DFT results

La5Si3 (I4/mcm) by r2SCAN -> crystal density 5.73 g/cm^3, atomization energy per atom 4.88 eV atom⁻¹; vs lab value: density 5.828 g/cm³ (X-ray)
CePt$_{5}$Al$_{2}$ (No. 139) by r2SCAN -> crystal density 14.87 g/cm^3, atomization energy per atom 6.01 eV atom⁻¹
NiAs$_{2}$O$_{6}$ (No. 162) by r²SCAN+rVV10 -> crystal density 5.85 g/cm^3, signed distance to the hull of all other phases (positive above) -82 meV per atom, atomization energy per atom 4.50 eV atom⁻¹
CsLu$_{5}$Se$_{8}$ (No. 12) by r²SCAN+rVV10 -> crystal density 6.84 g/cm^3, signed distance to the hull of all other phases (positive above) 5 meV per atom, atomization energy per atom 5.31 eV atom⁻¹
RbTiF5 (R-3c) by r²SCAN+U -> crystal density 3.27 g/cm^3, signed distance to the hull of all other phases (positive above) 54 meV per atom
monoclinic potassium tetrafluoroargentate(II) by r2SCAN -> crystal density 3.50 g/cm^3, signed distance to the hull of all other phases (positive above) 11 meV per atom, atomization energy per atom 3.45 eV atom⁻¹
Cs2BaCl4 (I-42d) by r²SCAN+rVV10 -> crystal density 3.86 g/cm^3, signed distance to the hull of all other phases (positive above) 31 meV per atom, atomization energy per atom 3.90 eV atom⁻¹; vs lab value: Cs2BaCl4 (I-43d): density 3.75 g/cm³ (Eu-doped)
EuPdH$_{2}$ (No. 123) by r2SCAN -> crystal density 8.28 g/cm^3, signed distance to the hull of all other phases (positive above) 28 meV per atom, atomization energy per atom 3.35 eV atom⁻¹, density of states at the Fermi energy 0.38 per eV per atom
Tl$_{3}$BaBr$_{5}$ (No. 19) by r²SCAN+rVV10 -> crystal density 6.31 g/cm^3, signed distance to the hull of all other phases (positive above) 10 meV per atom, atomization energy per atom 3.33 eV atom⁻¹
KTaV$_{2}$O$_{8}$ (No. 148), treated as non-magnetic by r2SCAN -> crystal density 4.17 g/cm^3, atomization energy per atom 6.10 eV atom⁻¹
KVB$_{2}$O$_{6}$ (No. 9) by r2SCAN -> crystal density 2.77 g/cm^3, atomization energy per atom 6.03 eV atom⁻¹
L21 Rh$_{2}$HfIn by r2SCAN -> crystal density 12.42 g/cm^3, atomization energy per atom 5.76 eV atom⁻¹, density of states at the Fermi energy 0.67 per eV per atom
La$_{2}$CrO$_{6}$ (No. 68) by r2SCAN -> crystal density 5.39 g/cm^3, signed distance to the hull of all other phases (positive above) 18 meV per atom, atomization energy per atom 6.17 eV atom⁻¹
YNiSi (No. 62) by r2SCAN -> crystal density 5.73 g/cm^3, signed distance to the hull of all other phases (positive above) 9 meV per atom, atomization energy per atom 5.31 eV atom⁻¹, density of states at the Fermi energy 0.55 per eV per atom
KCa(CO3)F (P-6m2) by r2SCAN -> crystal density 2.64 g/cm^3, signed distance to the hull of all other phases (positive above) 0 meV per atom, atomization energy per atom 5.47 eV atom⁻¹
NiAsP (No. 4) by r2SCAN -> crystal density 6.19 g/cm^3, signed distance to the hull of all other phases (positive above) 31 meV per atom, atomization energy per atom 3.96 eV atom⁻¹, density of states at the Fermi energy 0.13 per eV per atom
Sr2AuN (Cmcm) by r2SCAN -> crystal density 6.83 g/cm^3, signed distance to the hull of all other phases (positive above) 3 meV per atom, atomization energy per atom 3.70 eV atom⁻¹, density of states at the Fermi energy 0.08 per eV per atom
antimony trichloride (No. 217) by r2SCAN -> crystal density 1.94 g/cm^3, signed distance to the hull of all other phases (positive above) 54 meV per atom, atomization energy per atom 2.60 eV atom⁻¹; vs lab value: SbCl3 (Pnma): density 3.14 g/cm³ (288 to 298 K), cohesive energy 2.61 eV per atom (heats of formation)
SrNiF$_{5}$ (No. 12) by r²SCAN+U -> crystal density 4.63 g/cm^3, signed distance to the hull of all other phases (positive above) 6 meV per atom
CuIn$_{2}$AsSe$_{2}$ (No. 119) by r²SCAN+rVV10 -> crystal density 5.71 g/cm^3, signed distance to the hull of all other phases (positive above) 10 meV per atom, atomization energy per atom 3.45 eV atom⁻¹, density of states at the Fermi energy 0.00 per eV per atom
Ce2Ni2Sn7As9 (P-3m1) by r2SCAN -> crystal density 6.71 g/cm^3, signed distance to the hull of all other phases (positive above) 72 meV per atom, atomization energy per atom 3.68 eV atom⁻¹, density of states at the Fermi energy 0.65 per eV per atom
Lu$_{2}$SnTe$_{4}$ (No. 227) by r²SCAN+rVV10 -> crystal density 6.41 g/cm^3, signed distance to the hull of all other phases (positive above) 106 meV per atom, atomization energy per atom 4.32 eV atom⁻¹
NaMnH$_{3}$ (No. 123) by r²SCANh -> crystal density 2.56 g/cm^3
Nb (Im-3m) by r2SCAN -> crystal density 8.57 g/cm^3, signed distance to the hull of all other phases (positive above) 0 meV per atom, atomization energy per atom 6.43 eV atom⁻¹, density of states at the Fermi energy 1.42 per eV per atom; vs lab value: density 8.57 g/cm³ (at STP), cohesive energy 7.71 eV per atom
LaRh2As2 (P4/nmm) by r2SCAN -> crystal density 8.81 g/cm^3, signed distance to the hull of all other phases (positive above) -16 meV per atom, atomization energy per atom 5.18 eV atom⁻¹, density of states at the Fermi energy 0.52 per eV per atom
BaAl(BO$_{3}$)(CO$_{3}$) (No. 161) by PBE -> crystal density 3.93 g/cm^3, signed distance to the hull of all other phases (positive above) 55 meV per atom, atomization energy per atom 6.26 eV atom⁻¹
RbTaOF4 (C2) by r²SCAN+rVV10 -> crystal density 5.53 g/cm^3, atomization energy per atom 5.65 eV atom⁻¹
manganese orthotellurate (No. 148) by r²SCAN+U -> crystal density 5.28 g/cm^3; vs lab value: density 5.31 g/cm³ (Mg3TeO6 type, X-ray density)
silver indium sulfide (No. 156) by r²SCAN+rVV10 -> crystal density 5.58 g/cm^3, atomization energy per atom 3.54 eV atom⁻¹; vs lab value: AgInS2 (chalcopyrite, I-42d): density 5 g/cm³ (X-ray)
Sr$_{3}$Ta$_{5}$O$_{15}$ (No. 123) by r2SCAN -> crystal density 7.47 g/cm^3, signed distance to the hull of all other phases (positive above) 24 meV per atom, atomization energy per atom 7.07 eV atom⁻¹, density of states at the Fermi energy 0.17 per eV per atom
cadmium tellurite (No. 62) by PBE -> crystal density 6.42 g/cm^3, signed distance to the hull of all other phases (positive above) 19 meV per atom, atomization energy per atom 3.57 eV atom⁻¹; vs lab value: CdTeO3 (cubic): density 5.99 g/cm³
Ba$_{3}$CuGe$_{5}$ (No. 157) by r²SCAN+rVV10 -> crystal density 5.83 g/cm^3, atomization energy per atom 4.06 eV atom⁻¹, density of states at the Fermi energy 0.34 per eV per atom